Computed values

rev-vdW-DF2 predicts that the reaction HCOOH* → CHOH* + O* on Mo(110) precovered with 6.2 O per nm² (1.12 nm² cell) (remark: this method missed its lab check on clean surfaces' barriers; the barrier may be too high, as the path starts above the reactants' lowest state) has a reverse activation barrier from the separately adsorbed products of 1.43 eV and an energy of the transition state less that on the clean surface, both relative to the gas of 0.46 eV.